Simulation summary

[r2SCAN meta-GGA] VPaScO6 in C2, #5: first-neighbor distance r(V–O) = 1.85 Å, first-neighbor distance r(Sc–O) = 2.07 Å, first-neighbor distance r(Pa–O) = 2.15 Å